Bi$_{2}$Sb$_{2}$SeTe$_{5}$ in C2/m, two-dimensional structure, 1 layer
functional: PBE+D3(BJ)
cleaving energy: 0.45 J/m^2

WMoN$_{2}$ in P-3m1, hafnium atom occupying a tungsten lattice site (Hf$_\text{W}$), 1 in 9
functional: PET-OMat-S (machine-learned potential)
substitution energy E$_{sub}$: -2.32 eV

SnGe$_{2}$ZnO$_{4}$ in Pmm2
functional: rVV10
remark: doubtful
electron band mass: 0.83 mₑ

BaZnO2 in P3121
functional: GGA-PBE
formation enthalpy: -2.02 eV per atom

Mg$_{2}$SiSe$_{6}$S in R3, two-dimensional structure, 2 layers
functional: DFT-LDA
remark: doubtful
E$_{vac}$ − E$_{CBM}$: 5.27 eV

δ-AuSn(10-10) slab, 15.3 Å film
functional: MACE-MPA-0 (machine-learned potential)
E$_{surf}$: 0.49 J/m^2

Li$_{4}$Al$_{3}$GaO$_{8}$ in P1
functional: SevenNet-l3i5 (machine-learned potential)
formation enthalpy: -2.57 eV per atom

Pt2GeSi, (100) film, about 7 Å thick ({110} on the underlying tetragonal axes)
functional: GGA-PBEsol
average DOS within approximately ±0.2 eV of the Fermi level: 0.262 states/eV per atom